A surface Al atom (bonded to F and 4 O, and to F of the adsorbate; 3.3 Å below the adsorbate-free surface's top heavy atom) beside intact adsorbed BF3 on F-terminated amorphous Al2O3 (7.2 F nm⁻²) (surface coverage 0.90 nm⁻²) was studied in r2SCAN ΔSCF on r2SCAN+rVV10 geometries (remark: its lab check passed, but had no case like this; one small patch, and a learned potential made the glass; the surface is metastable, as it has a lower form; its calibration, in a metal, may not carry over; a bond of the surface opens), where its Al 2p3/2 XPS peak position on a binding-energy scale zeroed at the adsorbate-free surface's vacuum level and calibrated with one measured line equals 81.57 eV.